- K2MgPbTe4 (I-42m): PET-OMAD-S (machine-learned potential) compression modulus 17 GPa
- La2TlO4F (C2/m): r2SCAN compression modulus 120 GPa
- LiNbOsPb (F-43m): MACE-MPA-0+D3(BJ) (machine-learned potential) compression modulus 189 GPa
- ZnHfN2 (I4_1/amd): PET-OMat-S (machine-learned potential) compression modulus 179 GPa